DFT results

Compound; Symmetry; Case; Method; Remark; Result
triclinic Ag5 O9 Sc1; P1; close pair; optB88-vdW; doubtful: it includes the strain energy of another functional's geometry; E(pair) − E(isolated defects) -0.219 eV
AlB4P3As2; R3m; Ge substituting for P (site 1 of 3), 1 in 12; AM05; doubtful; "total spin magnetic moment of the cell 0.343 Bohr magnetons; max. atomic spin moment ms 0.022 Bohr magnetons"
tetragonal Ag5 Ca2 Zn2; P4/mmm; neutral vacancy on the Ag sublattice (next to 2 Zn), 36-atom cell; WC; -; mean density of states in a window of roughly ±0.4 eV centred on EF 0.395 states/eV per atom
rhombohedral Ni6 Ti7(101̄1) slab; R3̄m; 8.2 Å film; HSE06; -; electron work function 3.8 eV